Calculated properties

* LaGaOS2 (Pbcm, #57), Ho atom occupying a La lattice site, in the growth that favours it most: r2SCAN with HSE06 band edges formation energy ΔEf with the Fermi level at the center of the bandgap 1.11 eV